Computed values

Formula & Symmetry & Theory & Volume [Å³/atom] \\
\hline
NbO$_6$SnSr$_2$ & P4/mmm & MACE-MPA-0 (machine-learned potential) & 13.8 \\